First-principles data

Formula, System, Method, Remark, Result
a-InGaZnO (In:Ga:Zn = 5:1:3), "In atom (bonded to 6 O; 3.18 Å from the defect) at an O vacancy (charge 0; the missing O was bonded to 2 In and 1 Zn; nearest metals In at 1.4 Å, In at 2.1 Å, Zn at 2.2 Å, In at 3.2 Å and Zn at 3.3 Å)", HSE06 on r2SCAN geometries, "such values missed their lab check, which had only other elements; a learned potential made the glass", nuclear quadrupole interaction constant C_Q(¹¹⁵In) -91 MHz
clean (110)-oriented RuAl surface, "surface Ru atom (bonded to 6 Al and 4 Ru, and to 2 O of the adsorbate; 0.1 Å above the adsorbate-free surface's top heavy atom) beside reacted O3 (split into 3 × O (on Al and Ru)), at a coverage of 1.00/nm²", r2SCAN ΔSCF on r2SCAN+rVV10 geometries, "its lab check passed, but had no case like this; its calibration, in a metal, may not carry over; other products may be lower", binding energy Eb of the ruthenium 3d5/2 level with respect to the Fermi energy after calibration to one experimental line 279.49 eV
reaction Ru(dmbd)(CO)3* → Ru(CO)3* + dmbd* on Ru(0001) precovered with 7.5 NH per nm², "1.59 nm² cell, dmbd: 2,3-dimethylbutadiene", harmonic transition-state theory on RPBE//rev-vdW-DF2, "a lower path may have been missed; only an estimate, as no saddle converged; may be too fast, as any rise to the separated fragments isn't counted", "common logarithm of the reaction probability per surface collision from the gas phase at 300 °C, layer blocking not included -14.0"
amorphous HfO2 with 6.7 OH per nm², "reaction OH* + Si(nBu)(OH)3 → C4H11O3Si* + H2O (Si(nBu)(OH)3 = butyltrihydroxysilane), 1.19 nm² cell", r2SCAN+rVV10, one patch of a glass that a learned potential made, d(Hf–O) of the new bond in the product 2.05 Å